DFT results

SnHg$_{4}$SeTe$_{4}$ in Imm2; r2SCAN+rVV10; effective mass of electrons: 0.26 m₀